We ran r2SCAN+SOC on a Pb_In center in AuAg2In (P4/mmm) (on 1 of 8 sublattice sites) (remark: doubtful: it includes the strain energy of another functional's geometry) and found that its substitution energy is 0.78 eV.